Task: estimate the r2SCAN+SOC result for eta-Ta2N3 (Pnma) (remark: doubtful: it includes the strain energy of another functional's geometry).
Answer: energy of formation -1.23 eV per atom

Q: What does PBEsol give for orthorhombic RhGeTe (No. 61)?
A: The energy of formation is -0.53 eV per atom.

Task: estimate the PBEsol result for rhombohedral Ta4Nb3 (No. 166).
Answer: energy of formation 0.00 eV per atom

Q: What does PET-OMAD-S+D3(BJ) (machine-learned potential) give for monoclinic ordered RhPSe0.5S0.5 (No. 4)?
A: The energy of formation is -0.82 eV per atom.

Q: What does r2SCAN+D3(BJ) give for orthorhombic Ir5Cu2 (No. 71)?
A: The energy of formation is 0.10 eV per atom.

Q: What does LDA give for orthorhombic ordered BeCu2Si0.5Ge0.5Se4 (No. 44) (remark: doubtful: it includes the strain energy of another functional's geometry)?
A: The energy of formation is -0.33 eV per atom.

Q: What does LDA give for monoclinic Ti2WCo3AlGe2 (No. 6) (remark: doubtful: it includes the strain energy of another functional's geometry)?
A: The energy of formation is -0.39 eV per atom.

Task: estimate the LAK result for orthorhombic Y3AlInN5 (No. 44) (remark: doubtful: it includes the strain energy of another functional's geometry).
Answer: energy of formation -1.19 eV per atom

Q: What does HSE06 give for tetragonal LaYInGa (No. 99) (remark: doubtful: it includes the strain energy of another functional's geometry)?
A: The energy of formation is -0.63 eV per atom.

Q: What does PBEsol give for monoclinic Mg2Zn4Se5Te (No. 8)?
A: The energy of formation is -0.77 eV per atom.

Q: What does optB88-vdW give for tetragonal BaRhPtIn2 (No. 129) (remark: doubtful: it includes the strain energy of another functional's geometry)?
A: The energy of formation is -0.61 eV per atom.

Q: What does r2SCAN+SOC give for tetragonal Zn2In3 (No. 127) (remark: doubtful: it includes the strain energy of another functional's geometry)?
A: The energy of formation is 0.08 eV per atom.

Task: estimate the PBEsol result for rhombohedral Ti3Ag3S8 (No. 166).
Answer: energy of formation -0.87 eV per atom

Q: What does SevenNet-0 (machine-learned potential) give for monoclinic Pb2Ti4O9F2 (No. 12)?
A: The energy of formation is -2.75 eV per atom.

Task: estimate the PBEsol result for Be2Hg8Se6Te3S (C2).
Answer: energy of formation -0.21 eV per atom

Q: What does r²SCAN give for a free-standing 2D crystal of trigonal Zr2TiSe6 (No. 162) (layer number N = 1) (remark: doubtful: it includes the strain energy of another functional's geometry)?
A: The energy of formation is -1.45 eV per atom.

In the lab, ZnMoO4 (P-1) shows a formation enthalpy of -1139.7 kJ/mol.
Q: What does HSE06 give for monoclinic zinc molybdate (No. 14)?
A: The energy of formation is -1.85 eV per atom.

Q: What does MS2 give for monoclinic MoVW2Se8 (No. 3) (remark: doubtful: it includes the strain energy of another functional's geometry)?
A: The energy of formation is -0.50 eV per atom.

Q: What does SevenNet-l3i5 (machine-learned potential) give for KSr2RuO5 (Immm) (remark: not the ground state)?
A: The energy of formation is -1.94 eV per atom.

Q: What does r2SCAN+SOC give for Mg2La3Ag (P4/mmm) (remark: doubtful: it includes the strain energy of another functional's geometry)?
A: The energy of formation is -0.17 eV per atom.

Q: What does HSE06 give for SbAs2Se6 (C2/c) (remark: doubtful: it includes the strain energy of another functional's geometry)?
A: The energy of formation is 0.02 eV per atom.

Q: What does OFR2 give for tetragonal Y2CoZn (No. 123) (remark: doubtful: it includes the strain energy of another functional's geometry)?
A: The energy of formation is -0.28 eV per atom.

Task: estimate the OFR2 result for triclinic La6CN2 (No. 2) (remark: doubtful: it includes the strain energy of another functional's geometry).
Answer: energy of formation -0.80 eV per atom

Task: estimate the r2SCAN+rVV10 result for V2OF4 (C2/c).
Answer: energy of formation -3.13 eV per atom